DFT results

Hf7ZrC8 (C2/m) was studied in DFT-LDA, where its density of states within about 0.4 eV of the Fermi level equals 0.141 states/eV per atom.
Within r2SCAN meta-GGA, orthorhombic TiNbSi4 (Pmma) (under biaxial strain of -4.5% in the (001) plane) is found to have a density of states within about 0.4 eV of the Fermi level of 0.333 states/eV per atom, an energy relative to the unstrained cell of 78.97 meV/atom and a mean in-plane stress, positive in tension of -19.87 GPa.
hexagonal ZrN (P63/mmc) (initially NiAs-type) was studied in r2SCAN meta-GGA, where its density of states within about 0.4 eV of the Fermi level equals 0.327 states/eV per atom.
tetragonal Mn3Pt (P-4m2) was studied in r2SCAN meta-GGA, where its density of states within about 0.4 eV of the Fermi level equals 0.620 states/eV per atom and its largest spin moment on one atom equals 3.493 μB. In experiments on Mn3Pt (phase not stated), the ordered moment is 3 μB (for Mn, 77 K, atomically ordered).
tetragonal BaSr2Nb3O9 (P4/mmm) (under biaxial strain of +1.6% in the (110) plane) was studied in r2SCAN meta-GGA, where its density of states within about 0.4 eV of the Fermi level equals 0.249 states/eV per atom and its mean in-plane stress, positive in tension equals 4.859 GPa.
monoclinic In3Li5O4 (C2/m) was studied in PBEsol+D3(BJ), where its density of states within about 0.4 eV of the Fermi level equals 0.153 states/eV per atom.
pyrite-type IrTe2 (ε_[111] = +1.5%, uniaxial) was studied in GGA-PBE, where its density of states within about 0.4 eV of the Fermi level equals 0.672 states/eV per atom, its energy relative to the unstrained cell equals 1.981 meV/atom and its uniaxial stress, positive in tension equals 1.817 GPa.
trigonal WV3Se6Te2 (P3m1) was studied in GGA-PBE, where its density of states within about 0.4 eV of the Fermi level equals 0.365 states/eV per atom, its spin polarisation near the Fermi level equals -24.54 % and its largest spin moment on one atom equals 1.300 μB.